DFT results

formula, system, functional, remark, optical effective mass (undoped host with as many holes in jellium) [m_e], unscreened plasma energy (undoped host with as many holes in jellium) [eV]
2H-MoS₂ (space group P63/mmc) with As replacing 2.08% of the S atoms (7.7×10²⁰ cm⁻³), "layered crystal in bulk form, neutral dopant superlattice, r2SCAN+rVV10 cell parameters of the undoped host, SOC excluded", TASK on r2SCAN+rVV10 geometries, the same calculation in HSE06 missed its lab check, 0.824, 1.13